First-principles data

Task: estimate the r²SCAN result for a Zn atom (bonded to 4 O; 2.74 Å from the defect) at an O vacancy (charge +2; the missing O was bonded to 1 In, 1 Ga and 2 Zn; nearest metals Ga at 2.2 Å, In at 2.4 Å, Zn at 2.7 Å, Zn at 2.9 Å and Ga at 3.3 Å) in amorphous InGaZnO4 quenched at 270 K/ps (remark: not checked against measurements; a learned potential made the glass; without the cell's charged background, about 0.2 eV higher per unit of positive charge; with the core hole its sign may differ).
Answer: initial-state ΔBE(Zn 1s) vs. the Zn mean in the defect-free film 0.57 eV and Zn 1s binding energy shift in the initial-state approximation, relative to the same atom without the defect 0.20 eV